{"compound": "fluorine-terminated m-ZrO2(-111) with a F surface density of 18.0 nm⁻²", "system": "ligand transfer F* + Al(C2H5)3 → C2H5* + AlF(C2H5)2, which hands C2H5 to a top Zr atom (originally bonded to 5 F and 3 O), 1.33 nm² cell", "method": "r²SCAN+rVV10", "remark": "the starting site has a lower form; the surface is metastable, as it has a lower form", "Bader charge of the reacting Zr at the TS [e]": 2.64, "Bader charge of the reacting F at the TS [e]": -0.84, "Bader charge of the reacting Al at the TS [e]": 2.41, "Bader charge of the reacting C at the TS [e]": -0.43}
{"compound": "β-ZrF4 (100) surface", "system": "ligand transfer F* + CH3COOH → CH3COO* + HF, which hands CH3COO to a top Zr atom (originally bonded to 6 F), 1.54 nm² cell", "method": "r²SCAN+rVV10", "Bader charge of the reacting Zr at the TS [e]": 2.88, "Bader charge of the reacting F at the TS [e]": -0.76, "Bader charge of the reacting H at the TS [e]": 0.77}